Computed values

When a free-standing ZrO<sub>2</sub> slab (parent phase: polar orthorhombic Pca21, orientation: (111), cation layers: 5) (polar axis: c, biaxial strain: +3%, adsorbates: none) is calculated with r2SCAN+rVV10 (remark: this method missed its lab check), the cation layer 1–2 spacing change vs. bulk (layer 1 at the positive polar face) is -2.2 %, the cation layer 2–3 spacing change vs. bulk (layer 1 at the positive polar face) is -0.3 %, the cation layer 3–4 spacing change vs. bulk (layer 1 at the positive polar face) is -1.0 % and the cation layer 4–5 spacing change vs. bulk (layer 1 at the positive polar face) is -2.1 %.
When a free-standing SnO<sub>2</sub>(110) thin film (rutile, P42/mnm, 4 cation layers) (ε<sub>∥</sub> = +2% (biaxial), no surface passivation) is calculated with r2SCAN+rVV10 (remark: this method missed its lab check), the cation interlayer relaxation Δd_1,2 vs. bulk (counted from the surface inward, top and bottom averaged) is 1.5 % and the cation interlayer relaxation Δd_2,3 vs. bulk (counted from the surface inward, top and bottom averaged) is -0.2 %.
We ran r2SCAN+rVV10 on a Pbcn TiO<sub>2</sub> (001) slab model (α-PbO<sub>2</sub> prototype, 5 cation layers, no substrate) (indexing cell: 4.5 × 5.5 × 4.9 Å, adsorbates: none) (remark: this method missed its lab check) and found that its cation interlayer relaxation Δd_1,2 vs. bulk (counted from the surface inward, top and bottom averaged) is -2.8 % and its cation interlayer relaxation Δd_2,3 vs. bulk (counted from the surface inward, top and bottom averaged) is 1.1 %.
When a free-standing Hf<sub>0.5</sub>Zr<sub>0.5</sub>O<sub>2</sub> slab (parent phase: polar orthorhombic Pca21, orientation: (011), cation layers: 4) (polar axis: c, ordering: alternate Hf and Zr planes, adsorbates: none) is calculated with r2SCAN+rVV10 (remark: this method missed its lab check; it may have no barrier to the lower form; only metastable), the cation layer 1–2 spacing change vs. bulk (layer 1 at the positive polar face) is -9.5 %, the cation layer 2–3 spacing change vs. bulk (layer 1 at the positive polar face) is 12.4 % and the cation layer 3–4 spacing change vs. bulk (layer 1 at the positive polar face) is -17.4 %.
We ran r2SCAN+rVV10 on a T-phase (P42/nmc) HfO<sub>2</sub> (100) film with 3 layers of metal ions and vacuum on both sides (indexing cell: 3.6 × 3.6 × 5.2 Å, adsorbates: none) (remark: this method missed its lab check; the film left that phase as it relaxed, and what it became depends on the search) and found that its cation interlayer relaxation Δd_1,2 vs. bulk (counted from the surface inward, top and bottom averaged) is -7.7 %.
When a free-standing GeO<sub>2</sub>(110) thin film (rutile, P42/mnm, 4 cation layers) (2×1 supercell, 1 NH<sub>3</sub> adsorbed on each surface per 36 Å² cell) is calculated with r2SCAN+rVV10 (remark: not checked against measurements), the cation interlayer relaxation Δd_1,2 vs. bulk (counted from the surface inward, top and bottom averaged) is 0.6 % and the cation interlayer relaxation Δd_2,3 vs. bulk (counted from the surface inward, top and bottom averaged) is 0.5 %.
We ran r2SCAN+rVV10 on a free-standing (0001) film of 4 cation layers cut from hexagonal (P-3m1) La2O3 (3.9 × 3.9 × 6.1 Å cell setting, bare surfaces, lateral lattice parameters relaxed, areas from the unrelaxed slab) (remark: this method missed its lab check) and found that its cation interlayer relaxation Δd_1,2 vs. bulk (counted from the surface inward, top and bottom averaged) is 2.9 % and its cation interlayer relaxation Δd_2,3 vs. bulk (counted from the surface inward, top and bottom averaged) is 2.3 %.
We ran r2SCAN+rVV10 on a free-standing (100) film of 7 cation layers cut from body-centred tetragonal (P42/mnm) AlN (indexed on a 5.3 × 5.3 × 3.1 Å cell, bare) (remark: this method missed its lab check) and found that its cation interlayer relaxation Δd_1,2 vs. bulk (counted from the surface inward, top and bottom averaged) is -5.3 %, its cation interlayer relaxation Δd_2,3 vs. bulk (counted from the surface inward, top and bottom averaged) is -1.2 % and its cation interlayer relaxation Δd_3,4 vs. bulk (counted from the surface inward, top and bottom averaged) is -0.4 %.
When an isolated slab of 3 cation layers cut parallel to the (100) plane of β-Ga<sub>2</sub>O<sub>3</sub> (space group C2/m) (indexing cell: 12.2 × 3.0 × 5.8 Å, adsorbates: none) is calculated with r2SCAN+rVV10 (remark: this method missed its lab check), the percentage change from bulk in the separation of cation layers 1 and 2 (labelled from the surface whose vacuum level is higher) is 3.6 % and the percentage change from bulk in the separation of cation layers 2 and 3 (labelled from the surface whose vacuum level is higher) is 0.1 %.